DFT results

compound	symmetry	case	theory	near-Fermi-level density of states (DOS, window half-width ≈ 0.4 eV) [states/eV per atom]
HfV8Mo3	P3m1	Ta substituting for V (site 4 of 4), 1 in 24	SCAN+rVV10	0.780